Calculated properties

At the DFT-PBEsol level, MnFePtNi in Pmmm shows a volume of 12.3 Å³ per atom. At the MACE-MPA-0+D3(BJ) (machine-learned potential) level, LiSbO<sub>2</sub> in P4/nmm shows a volume of 13.0 Å³ per atom.